SnLa$_{4}$PTe$_{2}$ [No. 10] by r2SCAN+rVV10 -> absorption of a small sphere in water (400 to 700 nm) 13 μm²/μm³, absorption of a small sphere in water (700 to 1350 nm) 6.7 μm²/μm³
ZnCeB$_{5}$O$_{10}$ [No. 14] by r2SCAN+U -> net magnetic moment 0.06 μB/atom
La$_{2}$Rh$_{4}$GaSi$_{3}$ (lanthanum rhodium gallium silicide) [No. 115] by r2SCAN meta-GGA -> width of hyperbolic range 0.00 eV, mean interband ε2 from 800 to 2500 nm 40
C$_{26}$H$_{38}$N$_{4}$O$_{8}$P$_{2}$ [No. 2] by r2SCAN+rVV10 -> hole mass (at 2° from [1−10]) 7.8 m_e, hole mass (at 20° from [110]) 16 m_e